First-principles data

BaBi2O4 [C2/m] (under biaxial strain of -1.2% in the (100) plane) was studied in r2SCAN+D3(BJ)-ATM, where its energy relative to the unstrained cell equals 1.275 meV/atom and its mean in-plane stress, positive in tension equals -0.889 GPa.
Nb2O5 [C2/m] (+2% axial strain in the [001] direction) was studied in PBEsol, where its energy relative to the unstrained cell equals 0.205 meV/atom and its uniaxial stress, positive in tension equals 0.185 GPa.
Within r2SCAN+D3(BJ), Cu4S4Zr [I-42m] (under biaxial strain of +1.6% in the (110) plane) is found to have an energy relative to the unstrained cell of 4.227 meV/atom and a mean in-plane stress, positive in tension of 2.294 GPa.
Within PBEsol, AlB2GaN4 [R3m] (under biaxial strain of +1% in the (0001) plane) is found to have an energy relative to the unstrained cell of 2.570 meV/atom and a mean in-plane stress, positive in tension of 5.331 GPa.
Within vdW-DF3-opt2, AgAsSc2Se2 [I-4m2] (+1% axial strain in the [100] direction) is found to have an energy relative to the unstrained cell of 0.197 meV/atom and a uniaxial stress, positive in tension of 0.231 GPa.
Within PBEsol, Ga2SSeTe2Zn [P1] (under biaxial strain of +0.8% in the (100) plane) is found to have an energy relative to the unstrained cell of 0.723 meV/atom and a mean in-plane stress, positive in tension of 0.553 GPa.
Within r2SCAN+SOC, SrCa4CdSe6 [C2/m] (-1.2% biaxial strain in the (010) plane) is found to have an energy relative to the unstrained cell of 2.510 meV/atom and a mean in-plane stress, positive in tension of -1.288 GPa.
NaSr2LaSe4 [P2/m] (-1.5% biaxial strain in the (001) plane, other dimensions held) was studied in PBEsol, where its energy relative to the unstrained cell equals 4.234 meV/atom and its mean in-plane stress, positive in tension equals -1.635 GPa.